With PBEsol + non-self-consistent spin-orbit coupling on rescaled r2SCAN geometries, we obtain for a free-standing 1.13 nm thick (112) film of NbAs in I41md (10 atomic layers, unlike faces with the top one Nb-terminated, with 3.2 O atoms/nm² adsorbed in an ordered layer on the top face, 300 K, current along [11-1]) (remark: not checked against measurements; functionals differ widely on its moments) a ballistic conductance normalised to width of 2.59 G₀/nm, an area-normalized ballistic conductance of 0.178 ×10¹⁵ S/m², a ballistic conductance per unit area relative to bulk of 6.23 and a CRTA conductivity divided by the bulk value at identical τ of 3.80.
Calculations on a free-standing (111) slab, 0.43 nm thick, of AlOs in Pm-3m, cubic (5 atomic planes, both outermost planes Al, [10-1] transport at 300 K) with PBEsol + non-self-consistent spin-orbit coupling on rescaled r2SCAN geometries (remark: not checked against measurements; functionals differ widely on its moments) yield a ballistic conductance normalised to width of 4.99 G₀/nm, an area-normalized ballistic conductance of 0.894 ×10¹⁵ S/m², a ballistic conductance per unit area relative to bulk of 0.715 and a CRTA conductivity divided by the bulk value at identical τ of 0.425.